{"formula": "monoclinic Ag5AuMn2Pd3", "sg": "Cm", "xc": "PET-OMat-S (machine-learned potential)", "formation enthalpy [eV per atom]": -0.08}
{"formula": "tetragonal H5MnRb3", "sg": "I4/mcm", "case": "substitutional Cr impurity at the Mn site (CrMn), 1 in 4", "xc": "r2SCAN+rVV10", "remark": "not the ground state", "total spin moment per cell [μ_B]": 19, "highest spin magnetic moment among all atomic sites [μ_B]": 3.672}
{"formula": "trigonal C3NbTi2(10-10) surface", "sg": "P-3m1", "case": "5.3 Å film", "xc": "rev-vdW-DF2", "vacuum work function [eV]": 4.12}
{"formula": "orthorhombic Ba4SeTe3", "sg": "Cmmm", "case": "neutral Te vacancy (VTe) (site 2 of 2), 32-atom cell, from the pure elements", "xc": "vdW-DF2", "remark": "doubtful: it includes the strain energy of another functional's geometry", "E_f [eV]": 5.25}
{"formula": "BaMgO2", "sg": "P3121", "xc": "rigid-ion Morse (force field)", "compression modulus [GPa]": 69}
{"formula": "orthorhombic CoNb(001) surface", "sg": "Pnma", "case": "5.0 Å film", "xc": "DFT (LDA)", "remark": "doubtful: it includes the strain energy of another functional's geometry", "surface energy γ [J/m²]": 2.87}
{"formula": "tetragonal AgFeSc2", "sg": "P4/mmm", "xc": "DFT (LDA)", "remark": "without LO-TO splitting", "ω_max(Γ) [cm-1]": 297}
{"formula": "orthorhombic AgAl3Sc4", "sg": "Pmmm", "case": "substitutional La impurity at the Sc site (LaSc) (next to 8 Al), 1 in 16", "xc": "OFR2", "electronic density of states near the Fermi level (within about 0.4 eV) [states/eV per atom]": 0.679}
{"formula": "orthorhombic Ag5Se4Sr(100) surface", "sg": "Immm", "case": "6.3 Å film", "xc": "DFT (r2SCAN)", "surface energy γ [J/m²]": 0.47}
{"formula": "trigonal Pt7Rh2(10-10) surface", "sg": "P-31m", "case": "16.5 Å film", "xc": "optB88-vdW", "calculated bandgap [eV]": 0.00}
{"formula": "SrGaSi", "sg": "P-6m2", "case": "(11-20) surface, 16.6 Å film", "xc": "r2SCAN+rVV10", "vacuum work function [eV]": 3.79}
{"formula": "SnZr3", "case": "(001)-cut slab, about 10 Å thick, with Pb for the outermost Sn", "xc": "DFT (r2SCAN)", "vacuum work function [eV]": 4.08}